{"compound": "Na2PbNiO4", "space_group": "C2/c", "method": "r²SCAN+U", "cell volume per atom [Å^3/atom]": 11.7}
{"compound": "SrMn2GaAs3", "space_group": "R3m", "method": "DFT-r2SCAN", "cell volume per atom [Å^3/atom]": 23.5}
{"compound": "Y3C2Cl2", "space_group": "R-3m", "method": "r²SCAN+D4", "cell volume per atom [Å^3/atom]": 20.2}
{"compound": "Na2AlTaO5", "space_group": "Pnma", "method": "DFT-r2SCAN", "cell volume per atom [Å^3/atom]": 12.0}
{"compound": "Sc2CSe", "space_group": "R-3m", "method": "DFT-r2SCAN", "cell volume per atom [Å^3/atom]": 16.3}
{"compound": "Hf3Ta2CuSn3", "space_group": "P63/mcm", "method": "DFT-r2SCAN", "cell volume per atom [Å^3/atom]": 19.3}
{"compound": "Ba3LaRuO6", "space_group": "R-3c", "method": "DFT-r2SCAN", "cell volume per atom [Å^3/atom]": 16.9}
{"compound": "Na9Cu7O8", "space_group": "Amm2", "method": "r²SCAN+U", "cell volume per atom [Å^3/atom]": 15.4}